Computed values

[N12] orthorhombic Ti2ZrSiO8(010) slab (Cmmm, #65), film 9.7 angstroms in thickness (remark: doubtful: it includes the strain energy of another functional's geometry): E_surf = 0.7 J m-2
[PBEsol] rhombohedral RhScSr3O6 (R-3c, #167), manganese replacing rhodium (MnRh), 1-in-4 replacement (remark: doubtful): calculated largest energy gap near the Fermi level = 1.251 eV